Within GGA-PBEsol, the Fe-Co-Mn-Ni compound Fe$_{2}$Co$_{4}$MnNi in P4/mmm, tetragonal (1/1 superlattice) (remark: doubtful) is found to have a ρ$_{calc}$ of 9.097 g cm⁻³, an average nearest-neighbor distance of 2.455 angstrom, a lattice constant a of 3.484 angstrom, a unit-cell edge length c of 6.934 angstrom, an average distance from Ni to its 12 nearest neighbors of 2.463 angstrom and an average distance from Mn to its 12 nearest neighbors of 2.456 angstrom.
Within PBE+D3(BJ), the calcium cadmium chloride CaCdCl$_{4}$ in C2/m, monoclinic is found to have a ρ$_{calc}$ of 3.131 g cm⁻³, an average nearest-neighbor distance of 2.670 angstrom, a lattice constant a of 11.71 angstrom, a lattice parameter b of 3.971 angstrom, a unit-cell edge length c of 6.845 angstrom and a conventional unit cell angle β of 101.3 °.
Within GGA-PBE, CeLaTa$_{2}$SeS in P4mm, tetragonal (1/1 superlattice) is found to have a ρ$_{calc}$ of 8.259 g cm⁻³, an average nearest-neighbor distance of 2.817 angstrom, a lattice constant a of 3.925 angstrom, a unit-cell edge length c of 9.813 angstrom, an average distance from S to its 5 nearest neighbors of 2.708 angstrom and an average distance from Se to its 5 nearest neighbors of 3.025 angstrom.
the sodium lithium niobium oxide NaLiNb$_{2}$O$_{6}$ in R3, rhombohedral (1/1 superlattice) was studied in GGA-PBE, where its ρ$_{calc}$ equals 4.402 g cm⁻³, its average nearest-neighbor distance equals 1.960 angstrom, its lattice constant a equals 5.393 angstrom, its unit-cell edge length c equals 14.00 angstrom, its average distance from Li to its 6 nearest neighbors equals 2.230 angstrom and its average distance from Na to its 6 nearest neighbors equals 2.424 angstrom.
PbGeZn$_{2}$O$_{4}$ in P4mm, tetragonal (1/1 superlattice) was studied in rev-vdW-DF2, where its ρ$_{calc}$ equals 6.133 g cm⁻³, its average nearest-neighbor distance equals 2.068 angstrom, its lattice constant a equals 3.912 angstrom, its unit-cell edge length c equals 8.394 angstrom, its average distance from Pb to its 4 nearest neighbors equals 2.322 angstrom and its average distance from Ge to its 4 nearest neighbors equals 2.172 angstrom.
Within GGA-PBEsol, the titanium nickel cobalt silicide TiNiCo$_{2}$Si$_{2}$ in P2$_{1}$/c, monoclinic (2/2 superlattice) is found to have a ρ$_{calc}$ of 6.577 g cm⁻³, an average nearest-neighbor distance of 2.299 angstrom, a lattice constant a of 7.168 angstrom, a lattice parameter b of 6.764 angstrom, a unit-cell edge length c of 5.845 angstrom and a conventional unit cell angle β of 90.21 °.
Within r2SCAN+D3(BJ), W4S4Se3Te in Pm is found to have a ρ$_{calc}$ of 8.572 g cm⁻³, an average nearest-neighbor distance of 2.463 angstrom, a lattice constant a of 5.631 angstrom, a lattice parameter b of 3.259 angstrom, a unit-cell edge length c of 12.96 angstrom and a conventional unit cell angle β of 90.38 °.
Within r²SCAN, the hafnium zirconium tin oxide HfZrSn$_{2}$O$_{8}$ in P2$_{1}$, monoclinic (2/2 superlattice) is found to have a ρ$_{calc}$ of 7.076 g cm⁻³, an average nearest-neighbor distance of 2.067 angstrom, a lattice constant a of 5.796 angstrom, a lattice parameter b of 4.804 angstrom, a unit-cell edge length c of 10.80 angstrom and a conventional unit cell angle β of 97.71 °.
BaCaZrNbO$_{6}$ in Cm, monoclinic (1/1 superlattice) was studied in r²SCAN, where its ρ$_{calc}$ equals 5.464 g cm⁻³, its average nearest-neighbor distance equals 2.151 angstrom, its lattice constant a equals 5.846 angstrom, its lattice parameter b equals 5.783 angstrom, its unit-cell edge length c equals 8.226 angstrom and its conventional unit cell angle β equals 90.25 °.
Within GGA-PBEsol, Co$_{2}$NiPdGeSi$_{3}$ in Pm, monoclinic (2/2 superlattice) is found to have a ρ$_{calc}$ of 7.250 g cm⁻³, an average nearest-neighbor distance of 2.293 angstrom, a lattice constant a of 5.930 angstrom, a lattice parameter b of 3.214 angstrom, a unit-cell edge length c of 10.57 angstrom and a conventional unit cell angle β of 90.19 °.
Ga$_{2}$AsP in P-4m2, tetragonal (2/2 superlattice) was studied in GGA-PBE, where its ρ$_{calc}$ equals 4.580 g cm⁻³, its average nearest-neighbor distance equals 2.428 angstrom, its lattice constant a equals 3.978 angstrom, its unit-cell edge length c equals 11.24 angstrom, its average distance from P to its 4 nearest neighbors equals 2.405 angstrom and its average distance from As to its 4 nearest neighbors equals 2.467 angstrom.
Within GGA-PBE, Al$_{2}$AsP in P-4m2, tetragonal (1/1 superlattice) is found to have a ρ$_{calc}$ of 2.996 g cm⁻³, an average nearest-neighbor distance of 2.418 angstrom, a lattice constant a of 3.972 angstrom, a unit-cell edge length c of 5.616 angstrom, an average distance from P to its 4 nearest neighbors of 2.403 angstrom and an average distance from As to its 4 nearest neighbors of 2.462 angstrom.
the Hf-Zr compound HfZr in P-6m2, hexagonal (1/1 superlattice) was studied in GGA-PBE, where its ρ$_{calc}$ equals 9.769 g cm⁻³, its average nearest-neighbor distance equals 3.163 angstrom, its lattice constant a equals 3.215 angstrom, its unit-cell edge length c equals 5.121 angstrom, its average distance from Hf to its 12 nearest neighbors equals 3.189 angstrom and its average distance from Zr to its 12 nearest neighbors equals 3.189 angstrom.
Within r²SCAN, the gold copper tin antimonide Au$_{3}$CuSn$_{2}$Sb$_{2}$ in P2/m, monoclinic (1/1 superlattice) is found to have a ρ$_{calc}$ of 10.54 g cm⁻³, an average nearest-neighbor distance of 2.754 angstrom, a lattice constant a of 5.468 angstrom, a lattice parameter b of 4.306 angstrom, a unit-cell edge length c of 7.595 angstrom and a conventional unit cell angle β of 90.40 °.
Within GGA-PBE, the Cd-Ag compound CdAg in P-6m2, hexagonal (1/1 superlattice) is found to have a ρ$_{calc}$ of 9.333 g cm⁻³, an average nearest-neighbor distance of 2.981 angstrom, a lattice constant a of 3.074 angstrom, a unit-cell edge length c of 4.789 angstrom, an average distance from Cd to its 12 nearest neighbors of 3.027 angstrom and an average distance from Ag to its 12 nearest neighbors of 3.027 angstrom.
As measured, AlAs (F-43m) has a density of 3.73 g/cm³ (300 K). WZ aluminum arsenide was studied in GGA-PBEsol, where its ρ$_{calc}$ equals 3.685 g cm⁻³, its lattice constant a equals 4.011 angstrom, its unit-cell edge length c equals 6.591 angstrom and its average distance from Al to its 4 nearest neighbors equals 2.461 angstrom.
Within GGA-PBEsol, HfZrCN in P3m1 (2 + 2 superlattice) is found to have a ρ$_{calc}$ of 10.17 g cm⁻³, an average nearest-neighbor distance of 2.264 angstrom, a lattice constant a of 3.192 angstrom, a unit-cell edge length c of 10.94 angstrom, an average distance from Zr to its 6 nearest neighbors of 2.314 angstrom and an average distance from Hf to its 6 nearest neighbors of 2.277 angstrom.
the cadmium mercury arsenide CdHgAs$_{4}$ in P222$_{1}$, orthorhombic (2/2 superlattice) was studied in r²SCAN, where its ρ$_{calc}$ equals 6.580 g cm⁻³, its average nearest-neighbor distance equals 2.539 angstrom, its lattice constant a equals 4.754 angstrom, its lattice parameter b equals 8.051 angstrom, its unit-cell edge length c equals 8.081 angstrom and its average distance from Cd to its 4 nearest neighbors equals 2.733 angstrom.
TiMoSSe$_{2}$Te in Pm, monoclinic (2/2 superlattice) was studied in r2SCAN+D3(BJ), where its ρ$_{calc}$ equals 5.851 g cm⁻³, its average nearest-neighbor distance equals 2.524 angstrom, its lattice constant a equals 5.907 angstrom, its lattice parameter b equals 3.385 angstrom, its unit-cell edge length c equals 26.20 angstrom and its conventional unit cell angle β equals 90.02 °.
Within GGA-PBEsol, the titanium chromium nitride TiCrN$_{2}$ in P4/nmm, tetragonal (4/4 superlattice) (remark: not the ground state) is found to have a ρ$_{calc}$ of 5.979 g cm⁻³, an average nearest-neighbor distance of 2.029 angstrom, a lattice constant a of 2.934 angstrom, a unit-cell edge length c of 16.50 angstrom, an average distance from Ti to its 6 nearest neighbors of 2.087 angstrom and an average distance from Cr to its 6 nearest neighbors of 2.056 angstrom.
Experiment gives ZnGeAs2 (I-42d) a density of 5.32 g/cm³ (chalcopyrite) and a = 5.672, c = 11.153 Å (chalcopyrite, 298 K). chalcopyrite zinc germanium arsenide was studied in GGA-PBEsol, where its ρ$_{calc}$ equals 5.337 g cm⁻³, its average nearest-neighbor distance equals 2.439 angstrom, its lattice constant a equals 5.658 angstrom, its unit-cell edge length c equals 11.19 angstrom and its average distance from As to its 4 nearest neighbors equals 2.441 angstrom.
Measurements on HfO2 (tetragonal, P42/nmc) find a density of 10.1 g/cm³. rutile hafnium oxide was studied in GGA-PBEsol, where its ρ$_{calc}$ equals 9.444 g cm⁻³, its average nearest-neighbor distance equals 2.076 angstrom, its lattice constant a equals 4.811 angstrom, its unit-cell edge length c equals 3.198 angstrom and its average distance from Hf to its 6 nearest neighbors equals 2.077 angstrom.
Within GGA-PBEsol, the aluminum gallium arsenide AlGaAs$_{2}$ in P3m1, trigonal (1/1 superlattice) is found to have a ρ$_{calc}$ of 4.488 g cm⁻³, an average nearest-neighbor distance of 2.453 angstrom, a lattice constant a of 4.000 angstrom, a unit-cell edge length c of 6.585 angstrom, an average distance from Ga to its 4 nearest neighbors of 2.456 angstrom and an average distance from Al to its 4 nearest neighbors of 2.456 angstrom.
Within GGA-PBE, Sr2ZrSnO6 in P4/mmm is found to have a ρ$_{calc}$ of 5.622 g cm⁻³, an average nearest-neighbor distance of 2.236 angstrom, a lattice constant a of 5.844 angstrom, a unit-cell edge length c of 4.162 angstrom and an average distance from Sr to its 12 nearest neighbors of 2.929 angstrom.
Y$_{3}$SiGeF in Pmm2, orthorhombic (1/1 superlattice) was studied in GGA-PBEsol, where its ρ$_{calc}$ equals 4.680 g cm⁻³, its average nearest-neighbor distance equals 2.581 angstrom, its lattice constant a equals 3.731 angstrom, its lattice parameter b equals 3.986 angstrom, its unit-cell edge length c equals 9.221 angstrom and its average distance from Si to its 8 nearest neighbors equals 2.968 angstrom.
As measured, LaScO3 (perovskite, Pnma) has a density of 5.786 g/cm³ (from unit-cell volume). cubic lanthanum scandate was studied in r²SCAN, where its ρ$_{calc}$ equals 5.803 g cm⁻³, its average nearest-neighbor distance equals 2.192 angstrom, its lattice constant a equals 4.048 angstrom and its average distance from Sc to its 6 nearest neighbors equals 2.024 angstrom.
Within GGA-PBEsol, Sc2AlInN4 in I-4m2 (1 + 1 superlattice) is found to have a ρ$_{calc}$ of 5.448 g cm⁻³, an average nearest-neighbor distance of 2.130 angstrom, a lattice constant a of 4.479 angstrom, a unit-cell edge length c of 8.743 angstrom, an average distance from In to its 6 nearest neighbors of 2.242 angstrom and an average distance from Al to its 6 nearest neighbors of 2.179 angstrom.
Within GGA-PBE, CsK$_{3}$Cd$_{2}$Hg$_{2}$Sb$_{4}$ in Pm, monoclinic (1/1 superlattice) is found to have a ρ$_{calc}$ of 4.980 g cm⁻³, an average nearest-neighbor distance of 3.167 angstrom, a lattice constant a of 8.516 angstrom, a lattice parameter b of 4.886 angstrom, a unit-cell edge length c of 10.92 angstrom and a conventional unit cell angle β of 90.27 °.
Within GGA-PBEsol, Al2SbAs in P-4m2 (2 + 2 superlattice) is found to have a ρ$_{calc}$ of 4.004 g cm⁻³, an average nearest-neighbor distance of 2.549 angstrom, a lattice constant a of 4.197 angstrom, a unit-cell edge length c of 11.80 angstrom, an average distance from Sb to its 4 nearest neighbors of 2.636 angstrom and an average distance from As to its 4 nearest neighbors of 2.499 angstrom.
BST50 in Pmma, orthorhombic (2/2 superlattice) was studied in r²SCAN, where its ρ$_{calc}$ equals 5.609 g cm⁻³, its average nearest-neighbor distance equals 2.127 angstrom, its lattice constant a equals 5.593 angstrom, its lattice parameter b equals 3.951 angstrom, its unit-cell edge length c equals 11.16 angstrom and its average distance from Ba to its 12 nearest neighbors equals 2.815 angstrom.
Within GGA-PBE, SnGeSeS in Pm, monoclinic (3/3 superlattice) is found to have a ρ$_{calc}$ of 5.122 g cm⁻³, a lattice constant a of 7.012 angstrom, a lattice parameter b of 4.029 angstrom, a unit-cell edge length c of 20.82 angstrom, a conventional unit cell angle β of 90.22 ° and an average distance from S to its 6 nearest neighbors of 2.884 angstrom.
InGa$_{2}$PSb$_{2}$ in P3m1, trigonal was studied in GGA-PBEsol, where its ρ$_{calc}$ equals 5.326 g cm⁻³, its average nearest-neighbor distance equals 2.531 angstrom, its lattice constant a equals 4.271 angstrom, its unit-cell edge length c equals 10.43 angstrom and its average distance from P to its 4 nearest neighbors equals 2.531 angstrom.